Within HSE06, a-In-Ga-O (In:Ga = 1:1) containing an O_i defect (site forming a peroxide in charge state 0, one O bonded to Ga (1.90 Å) and two In (2.18 and 2.53 Å), the other to two In (2.13 and 2.43 Å)) (remark: a learned potential made the glass; not checked against measurements, and a related check on crystals missed; the RPA puts such levels lower in energy; one site in one model) is found to have a (-2/0) CTL below the CBM of 0.95 eV. An O atom (bonded to 2 In and 1 Zn; 3.05 Å from the defect) at an O vacancy holding two H (charge +2; as one H on metal and a hydroxyl; the missing O was bonded to 3 In and 1 Ga; nearest metals Ga at 1.9 Å, In at 2.3 Å, In at 2.4 Å, In at 2.6 Å and In at 3.5 Å) in low-density a-InGaZnO<sub>4</sub> model with ρ = 5.53 g·cm⁻³ was studied in r2SCAN (remark: not checked against measurements; a learned potential made the glass; includes a lasting rearrangement of the glass; without the cell's charged background, about 0.2 eV higher per unit of positive charge; with the core hole its sign may differ), where its initial-state contribution to the O 1s binding energy shift from the average over O atoms in the defect-free film equals -0.16 eV and its initial-state O 1s core-level shift (CLS) from the same atom's binding energy in the pristine structure equals 0.10 eV.